Simulation summary

monoclinic AsCa2Mg2P2SbSr2 (No. 8) was studied in r²SCAN+D3(BJ), where its excess enthalpy over a mechanical mixture of Cm Sr2Ca2Mg2AsP3 and Cm Sr2Ca2Mg2Sb3As equals 10.86 meV per atom.